Simulation summary

Compound, Space group, Theory, Magnetic moment [μB per atom]
trigonal Ba2ThS3, "P-3m1, No. 164", PBEsol, 0.00
trigonal MgTiTeO6, "P312, No. 149", r2SCAN, 0.00
KIn2PS2, P-4m2, r2SCAN+rVV10, 0.00
trigonal BeAuScS3, "P-3m1, No. 164", r2SCAN, 0.00
orthorhombic NaAuSn, "Pnma, No. 62", r2SCAN, 0.00
cubic ordered LiMg0.5Zn0.5, "F-43m, No. 216", r2SCAN, 0.00
tetragonal Ti2Cu, "I4/mmm, No. 139", r2SCAN, 0.00
monoclinic PbSnI4, "P21/m, No. 11", rev-vdW-DF2, 0.00
hexagonal La3BN3F3, "P63/m, No. 176", r2SCAN, 0.00
orthorhombic LiBaYTe3, "Cmcm, No. 63", r2SCAN, 0.00
monoclinic Cs2AgAuI4, "Cm, No. 8", r2SCAN+rVV10, 0.00
rhombohedral ScTaN2, "R3m, No. 160", r2SCAN, 0.00